[r2SCAN+rVV10] GdH2Br (No. 166): calculated density = 6.19 g/cm^3, E_hull (compound itself excluded from the hull) = -18 meV/atom, energy of cohesion = 3.85 eV atom⁻¹
[r2SCAN+rVV10] Ga3AsTe3 (No. 8): calculated density = 5.59 g/cm^3, E_hull (compound itself excluded from the hull) = 22 meV/atom, energy of cohesion = 3.19 eV atom⁻¹, DOS(EF) = 0.01 per eV per atom
[r2SCAN+rVV10] Ag3BiS2Cl2 (R-3m): atomic volume = 21.3 Å³/atom
[r2SCAN+rVV10] Ni2BiLaO6 (No. 12): formation enthalpy = -1.74 eV atom⁻¹
[r²SCAN] Pd2CaSi2 (No. 139): calculated density = 5.91 g/cm^3, energy of cohesion = 4.74 eV atom⁻¹, DOS(EF) = 0.51 per eV per atom
[r²SCAN] V2Ag6O7 (No. 1): formation enthalpy = -1.25 eV atom⁻¹
[r²SCAN] PaAcO4 (No. 141), non-spin-polarized: computed direct band gap = 3.08 eV
[r2SCAN+rVV10] Tl2GeTeO6 (No. 163), non-spin-polarized: calculated density = 7.16 g/cm^3, energy of cohesion = 4.17 eV atom⁻¹
[GGA-PBE] MgSm2S4 (No. 227) (remark: 4f moments left out): magnetic moment = 0.00 Bohr magnetons per atom
[r²SCAN] YGe2 (No. 63): atomic volume = 21.5 Å³/atom
[GGA-PBE] YBC3 (No. 55): atomic volume = 10.1 Å³/atom
[HSE06] orthorhombic MgKCl3: computed direct band gap = 6.14 eV
[r2SCAN+U] Co5Na2O10 (No. 1): atomic volume = 11.2 Å³/atom
[r²SCAN] Ca3CuSi5 (P-62m): modulus of elasticity in shear = 55 GPa, E-modulus = 131 GPa
[r²SCAN] Be15Os6Ni8 (No. 225), non-spin-polarized: calculated density = 10.69 g/cm^3, energy of cohesion = 5.27 eV atom⁻¹, DOS(EF) = 0.335 per eV per atom
[r²SCAN] IrFe6Ge (No. 166): formation enthalpy = -0.10 eV atom⁻¹
[r2SCAN+rVV10] La3K2Te4 (No. 164): magnetic moment = 0.00 Bohr magnetons per atom
[r2SCAN+U] CoF3 (No. 15), element: Li: computed bandgap of the Li-filled structure = 1.10 eV
[r2SCAN+rVV10] orthorhombic NiYO3: formation enthalpy = -2.59 eV atom⁻¹
[r²SCAN] Cr2CuSe3Br (No. 46): magnetic moment = 0.86 Bohr magnetons per atom; vs lab value: Cr2CuSe3Br (spinel, Fd-3m): saturation moment per atom 0.75 μB
[r2SCAN+rVV10] CaMoO6Se (No. 4): magnetic moment = 0.00 Bohr magnetons per atom
[r2SCAN+rVV10] HgTlI3 (No. 62): atomic volume = 38.0 Å³/atom
[r²SCAN] AlMoB4 (No. 191): magnetic moment = 0.00 Bohr magnetons per atom
[r2SCAN+U] Ba2Co4O7 (Imm2): magnetic moment = 0.00 Bohr magnetons per atom
[r2SCAN+rVV10] Pr3CBr5 (P-1): atomic volume = 30.9 Å³/atom
[r2SCAN+U] Mn2MgSrO6 (No. 31): formation enthalpy = -2.33 eV atom⁻¹
[r2SCAN+rVV10] Ca4Al2(CO3)(OH)12·5H2O (No. 1): magnetic moment = 0.00 Bohr magnetons per atom
[r2SCAN+rVV10] YLuO2I2 (No. 160): formation enthalpy = -2.92 eV atom⁻¹
[r²SCAN] Sr2SiO4 (No. 227): formation enthalpy = -2.92 eV atom⁻¹; vs lab value: Sr2SiO4 (phase not stated): formation enthalpy -2304.5 kJ/mol, or -3.4121 eV/atom (298 K)
[HSE06] RbHSO4 (P1): computed direct band gap = 7.41 eV
[r2SCAN+U] Cr7Fe3O16 (No. 1): magnetic moment = 0.15 Bohr magnetons per atom
[r²SCAN] Co3CuSe4 (No. 121): calculated density = 5.61 g/cm^3, E_hull (compound itself excluded from the hull) = 49 meV/atom, energy of cohesion = 3.79 eV atom⁻¹, DOS(EF) = 0.43 per eV per atom